The (100) surface of AgIn2AsSe2 (I-4m2) (10.7 Å film) was studied in r2SCAN+D3(BJ)-ATM, where its surface energy equals 0.57 J/m².
A (010)-oriented surface of monoclinic Al₅Ti (#12) (d_slab = 8.5 Å) was studied in rev-vdW-DF2 (remark: doubtful: it includes the strain energy of another functional's geometry), where its surface energy equals 1.00 J/m².
Within HSE06 hybrid DFT, the (10-10) surface of Mg2RhSi (P63/mmc) (7.2 Å film) (remark: doubtful: it includes the strain energy of another functional's geometry) is found to have a surface energy of 1.69 J/m².
Within r2SCAN+rVV10, the (110) surface of Hg2SSe (I-42d) (10.6 Å film) is found to have a surface energy of 0.34 J/m².